SnSi5 [P3m1]; PET-OMAD-S (machine-learned potential); incompressibility 75 GPa
hcp Cu [P63/mmc], +2.25% biaxial strain in the (10-10) plane; DFT-PBEsol; density of states within about 0.2 eV of the Fermi energy 0.328 states/eV per atom; mean carrier speed at the Fermi energy 9.730 10⁵ m/s; E_strained − E_unstrained 7.716 meV/atom; mean biaxial stress (tension positive) 4.848 GPa
B2 PdIn; DFT-PBE; mean atomic volume 18.1 Å3/atom
NiFe2 [Fm-3m]; DFT-PBE; total magnetic moment per atom 2.17 μB/atom
CuGaO2 [P3m1], at 4 GPa; DFT-r2SCAN; total magnetic moment per atom 0.05 μB/atom
SiGe [R-3m], on the lattice of SiSn; DFT (LDA); computed energy gap 0.00 eV [measured: Si0.5Ge0.5 (alloy, amorphous): optical gap 1.45 eV (film, hydrogenated a-Si,Ge:H, about 50 at.% Ge, glow discharge, Tauc plot)]
rock-salt MgO, at 5 GPa; GW (G₀W₀@PBE); computed energy gap 7.54 eV [measured: MgO (magnesia, Fm-3m) at ambient pressure: band gap 7.8 eV]
GaB12C2 [R-3m]; optB86b-vdW; computed energy gap 0.00 eV